one H2 molecule on free-standing monolayer 1H-MoS2 with a vacancy of one Mo and all its six S neighbours by rev-vdW-DF2 on r2SCAN+rVV10 geometries (remark: r2SCAN+rVV10 missed its lab check on the few such cases measured; the empty opening is metastable; one such state, which may not be the lowest) → energy relative to the free gas, dissociated and chemisorbed -2.27 eV